First-principles data

Cu2LaO4 (111) surface (C2/c), outermost layer O, subsurface LaO, from the bulk band edges
functional: HSE
electron affinity: 3.94 eV

dittmarite-type KNiPO4·H2O (110) surface, outermost layer H, subsurface O and O
functional: r2SCAN+U
depth of empty surface states below the conduction band minimum: 0.82 eV
average surface stress (fxx + fyy)/2 (positive in tension): 0.1 N/m

scheelite-type VYO4, vanadium interstitial
functional: r2SCAN with HSE06 band edges
number of unpaired spins in charge state -1: 4

La2SiO5 (C2/c), neutral vacant La site, Wyckoff site 8f, x = 0.15, y = 0.12, z = 0.83, La-rich chemical potential
functional: r²SCAN
defect formation energy (no ionic relaxation): 15.81 eV
ΔM_tot: 1 Bohr magnetons